Crystal & Symmetry & Method & net spin moment [μ_B/atom] \\
\hline
NpRu$_{2}$Si$_{2}$ & I4/mmm & DFT (r2SCAN) & 0.00 \\